First-principles data

MgZnTeSe in R3m / derived from G0W0@HSE06 / E_g(G0W0) − E_g(HSE06): 0.67 eV
rock-salt BaSe in Fm-3m, start: HSE06 / derived from G0W0@HSE06 / E_g(G0W0) − E_g(HSE06): 0.99 eV
α-HC(NH2)2SnI3 in Amm2 / derived from G0W0@HSE06 / E_g(G0W0) − E_g(HSE06): 0.59 eV
tetragonal MgH2 / derived from G0W0@HSE06 / E_g(G0W0) − E_g(HSE06): 1.70 eV
K2Sr2NF3 in R-3m, start: HSE06 / derived from G0W0@HSE06 / E_g(G0W0) − E_g(HSE06): 1.12 eV
NaSnP in P63mc / derived from G0W0@HSE06 / E_g(G0W0) − E_g(HSE06): 0.32 eV
Li6NI3 in I4/m / derived from G0W0@HSE06 / E_g(G0W0) − E_g(HSE06): 0.94 eV
Cr(OH)2 in C2/m, start: HSE06 / derived from spin-polarised G0W0@HSE06 / E_g(G0W0) − E_g(HSE06): 1.23 eV
ThICl3 in I212121, start: HSE06 / derived from G0W0@HSE06 / E_g(G0W0) − E_g(HSE06): 1.54 eV
Cs3MgH5 in I4/mcm / derived from G0W0@HSE06 / E_g(G0W0) − E_g(HSE06): 1.68 eV
K9(CN2)4(N3) in P1, start: HSE06 / derived from G0W0@HSE06 / E_g(G0W0) − E_g(HSE06): 1.88 eV
BaBi2O6 in P-31m / derived from G0W0@HSE06 / E_g(G0W0) − E_g(HSE06): 0.82 eV
SrHgO2 in R-3m, start: HSE06 / derived from G0W0@HSE06 / E_g(G0W0) − E_g(HSE06): 0.98 eV
Ta4O7Cl5 in Pmmm, start: HSE06 / derived from G0W0@HSE06 / E_g(G0W0) − E_g(HSE06): 1.14 eV
TlInCl2 in P21/m, start: HSE06 / derived from G0W0@HSE06 / E_g(G0W0) − E_g(HSE06): 0.91 eV
BaBiF6 in P-1 / derived from G0W0@HSE06 / E_g(G0W0) − E_g(HSE06): 1.97 eV